DFT results

At the transition-state theory on HSE06-D3(BJ)//r2SCAN+rVV10 level, the reaction C3H9OSi* + H* → C3H10OSi at a full inhibitor layer of chlorotrimethylsilane (bound by SiMe3Cl + H* → SiC3H9* + HCl; 2.5 per nm²) on a-HfO2 slab with 6.7 surface OH per nm² (1.19 nm² periodic slab model) (remark: r2SCAN+rVV10 missed its lab check on layers' densities and losses; one patch of a glass that a learned potential made) shows a log10(r_net / s⁻¹) per site at 150 °C, competing reactions neglected of -8.2, a log10(r_net / s⁻¹) per site at 250 °C, competing reactions neglected of -3.1, a log10(r_net / s⁻¹) per site at 350 °C, competing reactions neglected of 0.2 and a log10(r_net / s⁻¹) per site at 450 °C, competing reactions neglected of 2.7.
According to DD-PBE0 on HSE06 geometries, a carbon interstitial defect in alpha-quartz O2Si (P3221) (charge -1, spin 1/2, about C1 symmetry, nucleus: Si with 5 O at 1.64 to 1.84 Å, 3.01 Å from the atom with the most spin) has a ∫(ρ↑ − ρ↓) dV over the atom's Voronoi cell of 0.013 electrons.
According to r2SCAN meta-GGA, an O atom (bonded to 4 In; 3.17 Å from the defect) at interstitial H (charge +1; as a hydroxyl; nearest metals In at 2.6 Å, In at 2.8 Å, In at 2.9 Å, In at 3.2 Å and In at 3.3 Å) in amorphous-phase In2O3 (remark: not checked against measurements; a learned potential made the glass; without the cell's charged background, about 0.2 eV higher per unit of positive charge; with the core hole its sign may differ) has an initial-state contribution to the O 1s binding energy shift from the average over O atoms in the defect-free film of -0.05 eV and a defect-induced initial-state shift in the O 1s binding energy of the same atom of 0.05 eV.
At the r2SCAN meta-GGA level, N on O's site in amorphous In-Zn oxide (In:Zn = 2:1) (at an O site originally bonded to In at 2.09 Å, In at 2.22 Å, In at 2.25 Å, Zn at 2.47 Å) (remark: a learned potential made the glass; not checked against measurements, and a related check on crystals missed; one site in one model; includes a lasting rearrangement of the glass) shows a (+1/-1) thermodynamic transition level above the valence band edge of 1.04 eV.
At the PBEsol ΔSCF on r2SCAN+rVV10 geometries level, an F atom (in F4W; bonded to W, and to Ti of the surface; one of 2 alike) of reacted WF6 (split into F4W (on Si and Ti), F (on Si and Ti) and F (on Ti)) on bare C54-TiSi2(001) (coverage 0.64 per nm²) (remark: its lab check passed, but had no case like this; the thin slab distorts; the surface is metastable, as it has a lower form; other products may be lower) shows a F 1s core-electron binding energy (CEBE) from E_F on a scale anchored to one measured line of 685.36 eV.
At the B3LYP-D4/C-PCM with 12 explicit outer waters level, aqueous-phase [GeF4(H2O)2] (octahedral, S = 0) shows a mean bond length ⟨Ge–F⟩ of 1.813 angstrom, a mean Ge–O(water) bond distance of 1.937 angstrom, a number of H-bonds donated by the solute to the outer waters of 4 and a number of H-bonds accepted by the solute from the outer waters of 3.
According to r2SCAN+rVV10, a Pca2_1 Hf0.5Zr0.5O2 (011) slab in vacuum (8 cation layers) (polarization along c, alternating Hf and Zr planes, 1×2 supercell, 1 O²⁻ moved from the negative to the positive surface per 75 Å² cell) (remark: not checked against measurements) has a mean QTAIM charge of the cations in cation plane 7 from the surface at the positive end of the polarization of 2.66 e and a mean QTAIM charge of the cations in cation plane 8 from the surface at the positive end of the polarization of 2.60 e.
According to r2SCAN+rVV10, N2H4 on the wurtzite ZnO(10-10) facet, hydroxylated with 3.0 terminal and 3.0 bridging OH per nm² and carrying 3.0 H2O per nm² (adsorbed without dissociation, 0.75/nm²) has a surface deformation energy of 0.48 eV, a distortion energy of the adsorbate, E_dist,ads of 0.03 eV, an adsorbate-surface interaction energy E_int at the adsorbed geometry of -1.31 eV, a ΔE_c,nl on adsorption (nonlocal dispersion term) of -0.19 eV, a ΔZPE of adsorption of 0.08 eV and a highest-frequency harmonic mode of the adsorbate of 3554 cm-1.
According to scalar-relativistic Hartree-Fock, a pair of neutral V and Tc atoms in vacuum (lowest-energy state found, with respect to the isolated atoms) (remark: not checked against measurements) has a V(r = 1.2 Å) of 37.09 eV, a V(r = 1.3 Å) of 22.96 eV, a V(r = 1.4 Å) of 14.92 eV, a V(r = 1.5 Å) of 10.07 eV and a V(r = 1.6 Å) of 6.989 eV.
At the r2SCAN+rVV10 level, monoclinic ZrO2, space group P21/c, with Y on 9.38% and V on 9.38% of cation sites (no applied stress, one SQS realization with cell contents Zr26Y3V3O64) shows an average clamped static dielectric constant of 22.8, an ε_min^S (static, smallest principal value) of 17.8, an intermediate principal static dielectric constant at constant strain of 24.2 and a largest principal static dielectric constant at fixed strain of 26.2.
According to r2SCAN on r2SCAN+rVV10 geometries, a C atom (in C11H24HfN3, which has no bond to the surface; bonded to H, 2 C and Hf; one of 5 alike) of reacted HfCp(NMe2)3 (turned into C11H24HfN3 (with H from the slab, with no bond to the surface)) on Ru(0001), with a full layer of H in fcc hollows (coverage 0.99 per nm²) (remark: other products may be lower) has a Bader charge on C in the ground state of -0.19 e and a highest minus lowest initial-state C 1s core-level shift (CLS) among like atoms of 0.34 eV.
According to scalar-relativistic MP2, a pair of neutral Tc and Ir atoms in vacuum (lowest-energy state found, with respect to the isolated atoms) (remark: not checked against measurements; lacks spin-orbit coupling, which matters here; less sure, as one determinant describes the pair poorly; far from CCSD(T), as second order isn't enough) has a V(r = 1.8 Å) of -3.223 eV.
According to r2SCAN-D4//PBE0-D3(BJ), the gas-phase reaction ReCp(C2H4)(CO)2 → ReCp(CO)2 + C2H4 (remark: not checked against measurements) has an enthalpy of bond dissociation at 298 K of 222.1 kJ/mol.
According to r2SCAN+rVV10, the reaction B-O + H2O → B-OH + H-O of one molecule with one B-O bond in borosilicate glass with four B to 15 Si (modelled as Si30B8O72) (mean over 3 typical bonds) (remark: barely checked against measurements; the glass is a bond-switching model; probably about 0.2 eV too low, to judge by coupled cluster on molecules) has a TS energy (relative to the isolated molecule and bare glass) of 0.67 eV and an energy barrier relative to the most stable pre-reaction complex at the bond of 1.19 eV.
According to r2SCAN meta-GGA, an O atom (bonded to 1 In, 2 Ga and 1 Zn; 2.89 Å from the defect) at an O vacancy holding two H (charge 0; as two H on metals; the missing O was bonded to 1 In, 1 Ga and 1 Zn; nearest metals Zn at 2.1 Å, In at 2.1 Å, Zn at 2.7 Å, Ga at 3.0 Å and Ga at 3.1 Å) in amorphous InGaZnO4 (cooled at 3 K/ps) (remark: not checked against measurements; a learned potential made the glass; with the core hole its sign may differ) has an initial-state contribution to the O 1s binding energy shift from the average over O atoms in the defect-free film of 0.31 eV and a defect-induced initial-state shift in the O 1s binding energy of the same atom of 0.02 eV.
At the RPBE ΔSCF on r2SCAN+rVV10 geometries level, a C atom (in C9H24HfN3; bonded to 2 H, N and C; one of 3 alike) of the adsorbed product of the step Hf(NEtMe)4 → Hf(NEtMe)3* + NEtMe* on bare, unpassivated (100) TiN (adsorbed at an areal density of 0.86/nm²) (remark: not checked against measurements; the product may have lower forms; the hole is probably overscreened in this small cell) shows a core-level C 1s binding-energy shift (relative to C bonded to 2 H, N and C in gaseous Hf(NEtMe)4, after adding the adsorbate-free surface's work function) of -1.48 eV.
According to r2SCAN meta-GGA, P substituting for Rh at the Σ3 (112)[1-10] symmetric tilt grain boundary in RhAl with the CsCl structure (A = 0.87 nm² per solute) (remark: not checked against measurements) has a change in Griffith work of interfacial separation per solute atom (Rice-Wang, negative if embrittling), solute at the energetically preferred site on either fracture surface of -2.90 eV, a solute-induced change in work of separation, with the solute at its most stable site on either fracture surface of -0.53 J/m^2 and a ΔE_seg,surf vs substitutional site in bulk RhAl, most stable site on either fracture surface, negative if bound of -4.24 eV.
According to r2SCAN+rVV10, Ni-doped monoclinic Hf0.5Zr0.5O2 (P21/c) with Ni on 6.25% of cation sites and charge-compensating vacancies on 3.12% of O sites (no applied stress, one SQS realization with cell contents Hf15Zr15Ni2O62) (remark: not checked against measurements) has an energy difference from the polar Pca2_1 phase, E − E(Pca2_1) of -36.9 meV per formula unit.
According to r2SCAN + Boltzmann transport with a constant relaxation time, ThCr2Si2-type As2BaRu2 (r2SCAN-optimized geometry) (remark: this method missed its lab check on Hall coefficients for a constant mean free path) has a normal Hall coefficient at 295 K (low field along a, negative for n-type conduction) of 5.62 ×10⁻¹⁰ m³/C, an initial slope dρ_H/dB of the ordinary Hall resistivity at 295 K for B ∥ c (negative if electron-like) of -9.11 ×10⁻¹⁰ m³/C and a direction-averaged ordinary low-field Hall coefficient R_H at 295 K (negative for electrons) of 0.707 ×10⁻¹⁰ m³/C.
According to scalar-relativistic CCSD(T), a pair of neutral Cl and Ar atoms in vacuum (collision treated classically, repulsive wall only, lowest state found, as a function of relative translational energy) (remark: not checked against measurements; less sure, as one determinant describes the pair poorly) has a diffusion cross section at 3000 eV of 0.370 Å².
At the HSE06 hybrid DFT level, interstitial N in beta-Si3N4 (P63/m) (charge -2, spin 1/2, about C1 symmetry, nucleus: N with 3 Si at 1.70 to 1.86 Å, 2.07 Å from the atom with the most spin) (remark: this charge is never the stable one) shows a principal component of A(¹⁴N) with the smallest absolute value of -7.69 MHz, a ¹⁴N A-tensor eigenvalue of intermediate magnitude of -7.97 MHz, a largest-magnitude principal component of the nitrogen-14 hyperfine interaction of 50.7 MHz and a core-polarization correction to the ¹⁴N Fermi-contact hyperfine coupling of -20.0 MHz.
At the RPBE//rev-vdW-DF2 level, Mo(CH2CHCH2)Cp(CO)2 adsorbed on Mo(111) (remark: the same calculation in rev-vdW-DF2 missed its lab check on binding energies; some starts fell apart, so it may be short-lived) shows a harmonic Gibbs free energy of adsorption at 10 Pa and 200 °C of 0.39 eV, a harmonic Gibbs free energy of adsorption at 10 Pa and 300 °C of 0.73 eV and a harmonic Gibbs free energy of adsorption at 10 Pa and 400 °C of 1.07 eV.
According to ωB97M-V/SMD//B3LYP-D4 with 12 explicit outer waters, [Ga(C5H7O2)(H2O)4]²⁺(aq) (octahedral, singlet, ligand bound by 2 carbonyl O; ligand, in any protonation state: acetylacetonate) has a total IAO charge of the explicit outer hydration shell of 0.62 e.
According to ωB97M-V//ωB97X-D3(BJ), the gas-phase dissociation TaCl(NMe2)⁺ → Ta(NMe2)⁺ + Cl (remark: not checked against measurements; a ground state's spin is unsure) has a dissociation energy at 0 K of 5.00 eV.
At the r2SCAN meta-GGA level, the P-4m2 phase of Si3Ge in which tellurium substitutes for 4.17% of the silicon atoms (1.5×10²¹ dopants per cm³) (ordered alloy, periodic array of neutral dopants, site beside 2 Si and 2 Ge, at the undoped r2SCAN lattice, site symmetry mm2, no spin-orbit coupling) (remark: the same calculation in HSE06 missed its lab check; another form is close in energy, and other methods may prefer it) shows an optical effective mass of the undoped host in the rigid-band approximation at the same electron concentration of 0.453 m0 and an unscreened plasmon energy of the undoped host at matched electron density in the rigid-band approximation (RBA) of 3.03 eV.
At the HSE06 hybrid DFT level, vanadium (V, which isn't a vacancy) on Zr's site in ZrO2 (P42/nmc) (remark: a charge may not be stable; this method missed its lab check on levels) shows a zero-phonon line energy E_ZPL for capture of a hole by the defect with charge -1 of 2.89 eV, a d_FC (hole capture, initial charge state -1) of 1.37 eV, a mean phonon energy ħω for hole capture at q = -1 of 62 meV, a lower limit on the Huang–Rhys factor for hole capture by a center of charge -1 of 22.3, a classical barrier height E_b for nonradiative h⁺ capture at q = -1 of 0.42 eV and a peak emission energy E_em for hole capture at charge -1 (if radiative) of 1.51 eV.
According to PBE0-D3(BJ)//ωB97X-D3(BJ), the gas-phase dissociative ionization e⁻ + InHMe → InMe + H⁺ + 2 e⁻ (remark: not checked against measurements) has a reaction threshold energy from thermochemistry at 0 K of 15.01 eV.
According to rev-vdW-DF2//r2SCAN+rVV10, the etch step HF(g) → F (on 1 Ti) + H (on 1 O) (HF splitting its H-F bond, starting over Ti and O) on TiO2 termination of the clean tetragonal SrTiO3(001) surface (in-plane supercell area: 1.21 nm2) (remark: not checked against measurements) has a reaction energy with the separated reactants as the zero of energy of -1.81 eV.
At the transition-state theory on PBEsol with r2SCAN+rVV10's prefactor level, one adsorbed Ir atom on the bare (10-10) surface of AlN (remark: the same calculation in r2SCAN+rVV10 missed its lab check on barriers; assumes that the spin changes freely along the path) shows a per-path rate constant for hopping in the lowest-barrier direction at 25 °C of 950 s⁻¹, a per-path rate constant for hopping in the lowest-barrier direction at 100 °C of 75000 s⁻¹, a per-path rate constant for hopping in the lowest-barrier direction at 250 °C of 1.1e+07 s⁻¹ and a per-path rate constant for hopping in the lowest-barrier direction at 400 °C of 1.7e+08 s⁻¹.
According to HSE06 on r2SCAN geometries, a Zn atom (bonded to 4 O; 3.10 Å from the defect) at an O vacancy (charge 0; the missing O was bonded to 3 In and 1 Zn; nearest metals In at 2.0 Å, In at 2.0 Å, In at 2.7 Å, Zn at 2.7 Å and Zn at 2.9 Å) in indium zinc oxide (amorphous, 1 In per 3 Zn) (remark: such values missed their lab check; a learned potential made the glass; it may ionize in a larger cell) has a QCC C_Q for Zn-67 of -16.4 MHz.
According to ωB97M-V//ωB97X-D3(BJ), the gas-phase dissociation SnO(OH)2 → Sn(OH)2 + O (remark: not checked against measurements) has an energy required to break the bond at T = 0 K of 2.30 eV.
At the rev-vdW-DF2 level, CH3CO adsorbed on the Al-terminated RuAl(100) surface shows a total net Bader charge summed over the adsorbate atoms of -1.03 e, a work function shift on adsorption at 1 adsorbate per 1.07 nm² of -0.02 eV and a harmonic ν_max of the adsorbate of 3013 cm-1.